1. grain-boundary Ni in fcc Cu (Σ19 symmetric tilt, (331) plane, [1-10] axis), one segregated atom for every 1.11 nm² of boundary: PBEsol (remark: the same calculation in r2SCAN missed its lab check) segregation energy at the most stable site, relative to a substitutional site in bulk Cu (negative = favorable segregation) -0.04 eV